We ran DFT-r2SCAN on an InTh3C2(10-10) slab (space group P6_3/mmc) and found that its work function Φ is 2.95 eV.
We ran DFT-r2SCAN on Ni2Co3 (space group R-3m) and found that its net magnetization is 1.39 Bohr magnetons per atom. In the lab, Co0.6Ni0.4 (alloy, Fm-3m) shows a saturation moment per atom of 1.33 μB.